[r²SCAN] hexagonal TaKS2 in P6_3/mmc: magnetic moment per atom = 0.00 μB/atom